DFT results

[GGA-PBEsol] TiZrO4 in R-3m, at 20 GPa: volume = 9.3 Å³/atom
[r2SCAN+rVV10] InAlO3 in R3m: volume = 10.8 Å³/atom
[LDA+U] Ba3ZrTi2O9 in No. 38 (remark: doubtful): volume = 13.1 Å³/atom
[GGA-PBEsol] Al2AsSb in No. 8, Cm order with 61% unlike pairs: volume = 26.0 Å³/atom
[DFT-LDA] Ge7Se6Te in No. 12: volume = 21.6 Å³/atom
[PBE+D3(BJ)] In3GaTe4 in P3m1, -3% biaxial strain in the (0001) plane: volume = 32.1 Å³/atom
[GGA-PBE] HfZr3Se8 in No. 47: volume = 23.6 Å³/atom
[MACE-MPA-0 (machine-learned potential)] Mg3Zn5Se8 in Pm: volume = 25.1 Å³/atom